1. tetragonal VO(AsO₄) [#85]: r²SCAN mass per unit volume 4.09 g/cm3, E_hull (compound itself excluded from the hull) 6 meV/atom, cohesive energy of the solid 4.97 eV per atom
2. monoclinic LiBiO₂ [#15]: r²SCAN electron effective mass 0.46 mₑ
3. ScCl3 [R-3]: r²SCAN+rVV10 formation energy from the elements -2.5 eV per atom [observed: formation enthalpy -919 kJ/mol, or -2.38 eV/atom]
4. chalcopyrite BeSnAs₂: r²SCAN magnetization M 0.0 μB per atom
5. orthorhombic Li₂TiO₃ [#44]: HSE06 computed minimum vertical gap between the valence and conduction bands 4.37 eV
6. tetragonal YThC₄ [#123]: r²SCAN magnetization M 0.0 μB per atom
7. tetragonal BaMgSn [#129]: r²SCAN photon-energy span of the hyperbolic band 0.00 eV, chroma C* 5, L* value 77, a* (+ red, − green) 0.00, yellowness (b*) 5, solar absorptance of a flat surface 55 %
8. Li2BaBi2 [I4/mmm], wavelength: 633, thickness: 10: PBE minimum principal-axis plasma energy ħω_p,min 1.33 eV, optical transmission window width above the lowest-energy plasmon 0.00 eV, spectral reflectance at 633 nm 24 %, plasmonic FOM (−Re ε/Im ε) at 633 nm 0.00, L* value 65, a* (+ red, − green) -6